Calculated properties

Pu3PdRb2O12 (R-3) by r²SCAN+U => mean Bader basin volume (Rb) 31.4 Å³, mean Bader basin volume (Pd) 10.9 Å³, mean Bader basin volume (Pu) 14.2 Å³, mean Bader basin volume (O) 16.2 Å³